| crystal | case | method | remark | result |
|---|---|---|---|---|
| reaction MoH(EtCp)* → Mo(EtCp)* + H* on Mo(110) | - | harmonic transition-state theory on rev-vdW-DF2 | this method missed its lab check on barriers | log₁₀ of the forward rate constant kf (s⁻¹) at 200 °C 7.1; log₁₀ of the forward rate constant kf (s⁻¹) at 300 °C 8.4; log₁₀ of the forward rate constant kf (s⁻¹) at 400 °C 9.2; log10 of the site-normalized backward rate constant in s⁻¹ at unit coverages, 300 °C 8.7 |
| CH2CHCHCH2O* → CH2CHCHCH2* + O* on Ru(0001) | - | harmonic transition-state theory on rev-vdW-DF2 | this method missed its lab check on barriers | log₁₀ of the forward rate constant kf (s⁻¹) at 200 °C 6.9; log₁₀ of the forward rate constant kf (s⁻¹) at 300 °C 8.1; log₁₀ of the forward rate constant kf (s⁻¹) at 400 °C 8.9; log10 of the site-normalized backward rate constant in s⁻¹ at unit coverages, 300 °C -1.8 |
| cyclo[C(CH2CH3)(SiI3)CHCHCHCH]* -> cyclo[C(CH2CH3)(SiI2)CHCHCHCH]* + I* on Si-terminated NiSi2(111) | - | harmonic transition-state theory on r2SCAN+rVV10//rev-vdW-DF2 | the same calculation in rev-vdW-DF2 missed its lab check on barriers; the barrier may be too low, as DFT didn't follow the whole path | log₁₀ of the forward rate constant kf (s⁻¹) at 200 °C 4.1; log₁₀ of the forward rate constant kf (s⁻¹) at 300 °C 5.7; log₁₀ of the forward rate constant kf (s⁻¹) at 400 °C 6.8; log10 of the site-normalized backward rate constant in s⁻¹ at unit coverages, 300 °C -6.0; log10 of the reaction probability per incident gas molecule at 300 °C -4.1 |
| the reaction CH3CH2NHCH3* → CH3CHNHCH3* + H* on Ir(111) | - | harmonic transition-state theory on rev-vdW-DF2 | this method missed its lab check on barriers | log₁₀ of the forward rate constant kf (s⁻¹) at 200 °C 6.6; log₁₀ of the forward rate constant kf (s⁻¹) at 300 °C 7.7; log₁₀ of the forward rate constant kf (s⁻¹) at 400 °C 8.5; log10 of the site-normalized backward rate constant in s⁻¹ at unit coverages, 300 °C 4.1; log10 of the reaction probability per incident gas molecule at 300 °C 0.0 |
| dissociation of adsorbed COH into CO* and H* on Si-terminated Mo5Si3(110) | - | harmonic transition-state theory on RPBE//rev-vdW-DF2 | - | log₁₀ of the forward rate constant kf (s⁻¹) at 200 °C 2.8; log₁₀ of the forward rate constant kf (s⁻¹) at 300 °C 4.6; log₁₀ of the forward rate constant kf (s⁻¹) at 400 °C 5.8; log10 of the site-normalized backward rate constant in s⁻¹ at unit coverages, 300 °C -4.2 |
| reaction HCl* → Cl* + H* on Si-terminated tetragonal MoSi2(112) precovered with 4.8 Cl per nm² | slab cell with a surface area of 1.24 nm² | harmonic transition-state theory on RPBE//rev-vdW-DF2 | the surface itself rearranges; the layer rearranges into a higher form than its reference, and a lower one may exist; the reactant is unbound in this method, so this means little | log₁₀ of the forward rate constant kf (s⁻¹) at 200 °C 5.2; log₁₀ of the forward rate constant kf (s⁻¹) at 300 °C 6.5; log₁₀ of the forward rate constant kf (s⁻¹) at 400 °C 7.4 |
| the reaction cyclo[C(CH2CH3)(SiCl2)CHCHCHCH]* → cyclo[C(CH2CH3)(SiCl)CHCHCHCH]* + Cl* on Si-terminated CoSi2(111) | - | harmonic transition-state theory on r2SCAN+rVV10//rev-vdW-DF2 | the same calculation in rev-vdW-DF2 missed its lab check on barriers | log₁₀ of the forward rate constant kf (s⁻¹) at 200 °C 8.5; log₁₀ of the forward rate constant kf (s⁻¹) at 300 °C 9.4; log₁₀ of the forward rate constant kf (s⁻¹) at 400 °C 10.1; log10 of the site-normalized backward rate constant in s⁻¹ at unit coverages, 300 °C 9.5 |
| dissociation of adsorbed C2H2 into CHC* and H* on Si-terminated TaSi2(10-12) | - | harmonic transition-state theory on rev-vdW-DF2 | this method missed its lab check on barriers | log₁₀ of the forward rate constant kf (s⁻¹) at 200 °C 5.2; log₁₀ of the forward rate constant kf (s⁻¹) at 300 °C 6.6; log₁₀ of the forward rate constant kf (s⁻¹) at 400 °C 7.6; log10 of the site-normalized backward rate constant in s⁻¹ at unit coverages, 300 °C 5.0; log10 of the reaction probability per incident gas molecule at 300 °C 0.0 |
| Hf(NH)I2* dissociation to HfNI2* + H* on the HfN(100) surface exposing both Hf and N | - | harmonic transition-state theory on optB88-vdW//rev-vdW-DF2 | the same calculation in rev-vdW-DF2 missed its lab check on barriers; the program warned about an electronic state; the barrier may be too low, as DFT didn't follow the whole path | log₁₀ of the forward rate constant kf (s⁻¹) at 200 °C 3.6; log₁₀ of the forward rate constant kf (s⁻¹) at 300 °C 5.2; log₁₀ of the forward rate constant kf (s⁻¹) at 400 °C 6.3; log10 of the site-normalized backward rate constant in s⁻¹ at unit coverages, 300 °C 3.8 |
| the reaction Al(CH3CH(CH2)CH3)(Me-amd)* → Al(CH3CH(CH2)CH3)* + Me-amd* on Al/Rh-terminated RhAl(110) | Me-amd: N,N'-dimethylacetamidinate | harmonic transition-state theory on optB88-vdW//rev-vdW-DF2 | the same calculation in rev-vdW-DF2 missed its lab check on barriers; DFT didn't follow the whole path | log₁₀ of the forward rate constant kf (s⁻¹) at 200 °C 6.6; log₁₀ of the forward rate constant kf (s⁻¹) at 300 °C 7.6; log₁₀ of the forward rate constant kf (s⁻¹) at 400 °C 8.4; log10 of the site-normalized backward rate constant in s⁻¹ at unit coverages, 300 °C 10.6 |
| decomposition of TiF4* to TiF3* + F* over silicon-terminated C54 TiSi2(111) with additional preadsorbed silicon (8.8 atoms/nm²) | slab cell with a surface area of 1.36 nm² | harmonic transition-state theory on optB88-vdW//rev-vdW-DF2 | the same calculation in rev-vdW-DF2 missed its lab check on clean surfaces' barriers; DFT didn't follow the whole path; the saddle is mainly another motion than the bond's breaking | log₁₀ of the forward rate constant kf (s⁻¹) at 200 °C 6.0; log₁₀ of the forward rate constant kf (s⁻¹) at 300 °C 7.0; log₁₀ of the forward rate constant kf (s⁻¹) at 400 °C 7.7; log10 of the site-normalized backward rate constant in s⁻¹ at unit coverages, 300 °C 7.4; log10 of the reaction probability per incident gas molecule at 300 °C -5.3 |
| reaction Al(EtCp)(CH3)2* → Al(CH3)2* + (EtCp)* on Al/Ir-terminated IrAl(110) | - | harmonic transition-state theory on rev-vdW-DF2 | this method missed its lab check on barriers | log₁₀ of the forward rate constant kf (s⁻¹) at 200 °C 7.2; log₁₀ of the forward rate constant kf (s⁻¹) at 300 °C 8.3; log₁₀ of the forward rate constant kf (s⁻¹) at 400 °C 9.1; log10 of the site-normalized backward rate constant in s⁻¹ at unit coverages, 300 °C 7.6; log10 of the reaction probability per incident gas molecule at 300 °C 0.0 |
| the reaction CH3CCHCCH2* → CH2CCHCCH2* + H* on Al/Sc-terminated Al3Sc(111) | - | harmonic transition-state theory on r2SCAN+rVV10//rev-vdW-DF2 | the same calculation in rev-vdW-DF2 missed its lab check on barriers | log₁₀ of the forward rate constant kf (s⁻¹) at 200 °C 4.8; log₁₀ of the forward rate constant kf (s⁻¹) at 300 °C 6.2; log₁₀ of the forward rate constant kf (s⁻¹) at 400 °C 7.2; log10 of the site-normalized backward rate constant in s⁻¹ at unit coverages, 300 °C 7.3 |
| cleavage of iodine from surface-bound Al(C2H5)I, with Al(C2H5) and I both staying adsorbed, on θ-CuAl2(001) terminated by aluminum | - | harmonic transition-state theory on RPBE//rev-vdW-DF2 | the saddle has no imaginary mode on a rigid slab | log₁₀ of the forward rate constant kf (s⁻¹) at 200 °C 10.3; log₁₀ of the forward rate constant kf (s⁻¹) at 300 °C 10.7; log₁₀ of the forward rate constant kf (s⁻¹) at 400 °C 11.0; log10 of the site-normalized backward rate constant in s⁻¹ at unit coverages, 300 °C 11.8 |
| reaction AlH(Me-amd)* → Al(Me-amd)* + H* on Al/Ni-terminated NiAl(110) | Me-amd: N,N'-dimethylacetamidinate | harmonic transition-state theory on r2SCAN+rVV10//rev-vdW-DF2 | the same calculation in rev-vdW-DF2 missed its lab check on barriers | log₁₀ of the forward rate constant kf (s⁻¹) at 200 °C 12.3; log₁₀ of the forward rate constant kf (s⁻¹) at 300 °C 12.4; log₁₀ of the forward rate constant kf (s⁻¹) at 400 °C 12.6; log10 of the site-normalized backward rate constant in s⁻¹ at unit coverages, 300 °C 11.1 |
| reaction Mo((CH3)3CN)2(N(CH3)2)* → Mo((CH3)3CN)(N(CH3)2)* + (CH3)3CN* on Mo/N-terminated β-Mo2N(001) | - | harmonic transition-state theory on RPBE//rev-vdW-DF2 | the program warned about an electronic state; the barrier may be too low, as DFT didn't follow the whole path | log₁₀ of the forward rate constant kf (s⁻¹) at 200 °C 1.7; log₁₀ of the forward rate constant kf (s⁻¹) at 300 °C 3.8; log₁₀ of the forward rate constant kf (s⁻¹) at 400 °C 5.2; log10 of the site-normalized backward rate constant in s⁻¹ at unit coverages, 300 °C 1.5 |
| surface reaction RhCl(CO)2* + O* ⟶ RhCl(CO)* + CO2* on the Rh(111) slab | - | harmonic transition-state theory on rev-vdW-DF2 | this method missed its lab check on barriers; the saddle is only one stage's, and another may be higher; a lower path, on which other bonds change too, may exist; DFT didn't follow the whole path | base-10 logarithm of the per-site forward rate constant in s⁻¹ at 200 °C and unit coverages -4.0; base-10 logarithm of the per-site forward rate constant in s⁻¹ at 300 °C and unit coverages -0.9; base-10 logarithm of the per-site forward rate constant in s⁻¹ at 400 °C and unit coverages 1.3; log10 of the site-normalized backward rate constant in s⁻¹ at unit coverages, 300 °C 2.1 |
| SiCl2* dissociation to SiCl* + Cl* on the CoSi(100) surface exposing both Co and Si | - | harmonic transition-state theory on rev-vdW-DF2 | this method missed its lab check on barriers; the saddle has no imaginary mode on a rigid slab | log₁₀ of the forward rate constant kf (s⁻¹) at 200 °C 10.0; log₁₀ of the forward rate constant kf (s⁻¹) at 300 °C 10.5; log₁₀ of the forward rate constant kf (s⁻¹) at 400 °C 10.8; log10 of the site-normalized backward rate constant in s⁻¹ at unit coverages, 300 °C 9.8; log10 of the reaction probability per incident gas molecule at 300 °C 0.0 |
| the reaction SiH4* + Br* → SiH3* + HBr* on Si-terminated NbSi2(10-12) | - | harmonic transition-state theory on rev-vdW-DF2 | this method missed its lab check on barriers; the surface itself rearranges; a lower path, on which other bonds change too, may exist; only an estimate, as no saddle converged | base-10 logarithm of the per-site forward rate constant in s⁻¹ at 200 °C and unit coverages -5.3; base-10 logarithm of the per-site forward rate constant in s⁻¹ at 300 °C and unit coverages -2.0; base-10 logarithm of the per-site forward rate constant in s⁻¹ at 400 °C and unit coverages 0.4; log10 of the site-normalized backward rate constant in s⁻¹ at unit coverages, 300 °C 7.6 |
| AlFI2* dissociation to AlFI* + I* on the CoAl(110) surface exposing both Al and Co | - | harmonic transition-state theory on r2SCAN+rVV10//rev-vdW-DF2 | the same calculation in rev-vdW-DF2 missed its lab check on barriers; an adsorbate has partly split; the slab's lower magnetic state isn't used | log₁₀ of the forward rate constant kf (s⁻¹) at 200 °C 9.9; log₁₀ of the forward rate constant kf (s⁻¹) at 300 °C 10.4; log₁₀ of the forward rate constant kf (s⁻¹) at 400 °C 10.7 |
| SiClCH2CHCH2(ads) → SiCH2CHCH2(ads) + Cl(ads) on Si-terminated PtSi(011) (axes b < a < c) | - | harmonic transition-state theory on optB88-vdW//rev-vdW-DF2 | the same calculation in rev-vdW-DF2 missed its lab check on barriers; the barrier may be far too high, as the path may not begin at the reactant's lowest pose | log₁₀ of the forward rate constant kf (s⁻¹) at 200 °C 5.8; log₁₀ of the forward rate constant kf (s⁻¹) at 300 °C 7.0; log₁₀ of the forward rate constant kf (s⁻¹) at 400 °C 7.8; log10 of the site-normalized backward rate constant in s⁻¹ at unit coverages, 300 °C 5.7 |
| surface reaction CH3CH* + O* ⟶ CH3C* + OH* on the Cu(111) slab | - | harmonic transition-state theory on optB88-vdW//rev-vdW-DF2 | the same calculation in rev-vdW-DF2 missed its lab check on barriers | base-10 logarithm of the per-site forward rate constant in s⁻¹ at 200 °C and unit coverages 4.3; base-10 logarithm of the per-site forward rate constant in s⁻¹ at 300 °C and unit coverages 5.9; base-10 logarithm of the per-site forward rate constant in s⁻¹ at 400 °C and unit coverages 7.0; log10 of the site-normalized backward rate constant in s⁻¹ at unit coverages, 300 °C 2.2 |
| surface reaction CH3CH* → CH2CH* + H* on the Si-terminated MnP-type RhSi(011) surface (axes b < a < c) | - | harmonic transition-state theory on rev-vdW-DF2 | this method missed its lab check on barriers | log₁₀ of the forward rate constant kf (s⁻¹) at 200 °C 4.7; log₁₀ of the forward rate constant kf (s⁻¹) at 300 °C 6.1; log₁₀ of the forward rate constant kf (s⁻¹) at 400 °C 7.1; log10 of the site-normalized backward rate constant in s⁻¹ at unit coverages, 300 °C 6.5 |
| SiH2CH3* dissociation into CH3* and SiH2* on Ni(111) | - | harmonic transition-state theory on RPBE//rev-vdW-DF2 | - | log₁₀ of the forward rate constant kf (s⁻¹) at 200 °C -0.6; log₁₀ of the forward rate constant kf (s⁻¹) at 300 °C 1.6; log₁₀ of the forward rate constant kf (s⁻¹) at 400 °C 3.2; log10 of the site-normalized backward rate constant in s⁻¹ at unit coverages, 300 °C 8.4 |